Computed values

## triclinic ordered SnGeTe2.25S0.75 (No. 1)
PBE0 results
remark: doubtful: it includes the strain energy of another functional's geometry
ΔH_mix relative to SnGeS3 (P21/c) and SnGeTe3 (P21/c): 14.41 meV atom⁻¹